Task: estimate the r2SCAN+rVV10 result for rock salt AlN with Ca on 25% of the cation sites and Hf on 25% of the cation sites (stress-free, one quasi-random Al24Ca12Hf12N48 cell).
Answer: effective coordination number of nitrogen 4.6 and mean bond distance of N to its bonded neighbours 2.116 Å

Q: What does r2SCAN+rVV10 give for HfO₂:Ti (Pca2₁, Ti on 25% of cation sites) (stress-free, one quasi-random Hf24Ti8O64 cell, single domain, axis 1 the long one and 3 along the polarization as counted from fluorite) (remark: not checked against measurements)?
A: The piezoelectric stress coefficient e33 is -2.07 C m⁻², the piezoelectric stress coefficient e31 is -4.15 C m⁻², the piezoelectric stress coefficient e32 is -2.63 C m⁻², the piezoelectric stress coefficient e15 is -0.84 C m⁻² and the piezoelectric stress coefficient e24 is 0.77 C m⁻².

Q: What does RPBE//r2SCAN+rVV10 give for the etch step (*N)3SiF + HF(g) → (*N)2SiF2 + *NH (HF breaking the Si-N back bond) on amorphous Si₃N₄ slab bearing 4.3 NH₂ and 4.3 NH per square nanometer of surface (at the Si that starts bonded to F at 1.61, N at 1.74, N at 1.74 and N at 1.75 Å, whose 1.75 Å bond breaks, 1.16 nm² cell) (remark: not checked against measurements; its edge-sharing tetrahedra may be unusually reactive; one patch of a glass that a learned potential made; one site of one small amorphous model; the surface is metastable, as it has a lower form)?
A: The reaction energy from separated reactants to product is 0.92 eV.

Task: estimate the transition-state theory on rev-vdW-DF2//r2SCAN+rVV10 result for bis(cyclopentadienyl)dihydridomolybdenum adsorbed on bare C54 TiSi₂(001) surface (1.57 nm² cell) (remark: not checked against measurements; the adsorbed molecule has a nearly broken bond; the slab has a lower form).
Answer: activation energy for molecular desorption from the Arrhenius equation at 250 °C 2.04 eV, log10 of the rate coefficient for molecular desorption in s⁻¹ at 150 °C -6.2, log10 of the rate coefficient for molecular desorption in s⁻¹ at 250 °C -1.6, log10 of the rate coefficient for molecular desorption in s⁻¹ at 350 °C 1.6 and log10 of the rate coefficient for molecular desorption in s⁻¹ at 450 °C 3.8

Q: What does scalar-relativistic r2SCAN give for an isolated pair of neutral Ag and Au atoms (lowest electronic state found, relative to the separate atoms) (remark: not checked against measurements)?
A: The interatomic potential energy U(r) at r = 0.4 Å is 8233.4 eV, the interatomic potential energy U(r) at r = 0.45 Å is 5726.0 eV, the interatomic potential energy U(r) at r = 0.5 Å is 4106.4 eV, the interatomic potential energy U(r) at r = 0.6 Å is 2264.3 eV, the interatomic potential energy U(r) at r = 0.7 Å is 1301.4 eV and the interatomic potential energy U(r) at r = 0.8 Å is 763.8 eV.

Q: What does r2SCAN + Landauer transport give for the Σ13 (431)[-111] symmetric tilt grain boundary in CsCl-type RuAl (remark: this method missed its lab check on pure metals' clean boundaries)?
A: The specific resistance, ↑ spin channel only is 2.33 fΩ m² and the RA_↓ is 2.63 fΩ m².

Task: estimate the r²SCAN result for a substitutional nitrogen dopant in Ge (germanium) (at the measured lattice, charge -1, atom: Ge with 1 N at 1.94 Å and 3 Ge at 2.44 to 2.53 Å, 1.9 Å from the defect).
Answer: ground-state q_Bader(Ge) 0.51 e and shift in the QTAIM atomic charge of Ge from its value in the defect-free crystal 0.51 e

Q: What does RPBE//rev-vdW-DF2 give for ZrBr3 (P63/mcm) (remark: not checked against measurements; has imaginary modes; open d shells are described poorly without a U)?
A: The ΔHf (from solid Zr and Br₂ gas) is -1.38 eV/atom.